Computed values

ZrHf3O8 (Cm)
functional: GGA-PBEsol
mean electron effective mass: 0.62 m_e

hexagonal OsBC (P-6m2, hexagonal), lattice fixed to that of CoBC
functional: GGA-PBE
density of states within about 0.2 eV of the Fermi level: 0.728 states/eV per atom
mean Fermi velocity: 4.471 10⁵ m/s